According to HSE06, Mn3Cr5O16 in Cm has a calculated smallest valence-to-conduction band separation at the same k-point of 1.33 eV. At the HSE06 level, tetragonal LaTeCl in P4/nmm, No. 129 shows a calculated smallest valence-to-conduction band separation at the same k-point of 1.20 eV, a bandgap calculated with spin–orbit coupling (SOC) of 0.89 eV and a calculated smallest same-k valence-to-conduction gap with SOC of 0.89 eV. At the HSE06 level, monoclinic CsK(NO₃)₂ in C2/c, No. 15 shows a calculated smallest valence-to-conduction band separation at the same k-point of 5.21 eV and a bandgap calculated with spin–orbit coupling (SOC) of 5.21 eV. According to HSE06, monoclinic CsMn₃O₆ in C2/m, No. 12 has a calculated smallest valence-to-conduction band separation at the same k-point of 2.27 eV. According to HSE06, Ba7H12I2 in P-6 has a calculated smallest valence-to-conduction band separation at the same k-point of 4.19 eV, a bandgap calculated with spin–orbit coupling (SOC) of 3.97 eV and a calculated smallest same-k valence-to-conduction gap with SOC of 4.10 eV. According to HSE06, Rb2IrO2F4 in C2/m has a calculated smallest valence-to-conduction band separation at the same k-point of 1.87 eV. According to HSE06, monoclinic LaNiN₃ in C2/m, No. 12 has a calculated smallest valence-to-conduction band separation at the same k-point of 1.50 eV and a bandgap calculated with spin–orbit coupling (SOC) of 1.09 eV. At the HSE06 level, orthorhombic KMnCl₃ in Pnma, No. 62 shows a calculated smallest valence-to-conduction band separation at the same k-point of 5.70 eV.